DFT results

When the conversion of adsorbed CH3CH(CH3)OH to adsorbed CH3C(CH3)OH plus adsorbed hydrogen on Rh(111) covered beforehand by 1.3 hfac per nm² (1.57 nm² cell, hfac: hexafluoroacetylacetonate) is calculated with rev-vdW-DF2 (remark: this method missed its lab check on clean surfaces' barriers), the activation barrier from the adsorbed reactant is 1.00 eV.

We ran RPBE//rev-vdW-DF2 on Ru(CH2CHCHCH2)(CO)3* → Ru(CH2CHCHCH)(CO)3* + H* on Ru(0001) precovered with 7.5 CO/nm² (lateral cell area: 1.59 nm²) (remark: the reactant is unbound in this method, so this means little) and found that its activation barrier from the adsorbed reactant is 1.35 eV.